DFT-LDA predicts that Ta2Pd in Fmmm has a density of states within about 0.2 eV of the Fermi level of 0.711 states/eV per atom and a mean Fermi velocity of 4.899 10⁵ m/s.
r2SCAN meta-GGA predicts that cubic CoPtZnZr in F-43m, no. 216 has a density of states within about 0.2 eV of the Fermi level of 0.324 states/eV per atom, a mean Fermi velocity of 5.097 10⁵ m/s, a spin polarisation near the Fermi level of 71.35 % and a largest spin moment on one atom of 1.455 μB.
HSE06 hybrid DFT gives tetragonal GaMgNi$_{2}$ in P4/mmm, no. 123 a bulk modulus of 130 GPa.
DFT (PBEsol) gives cubic InPt$_{2}$Ti in Fm-3m, no. 225 (remark: without LO-TO splitting) a highest zone-center phonon frequency of 182 cm⁻¹.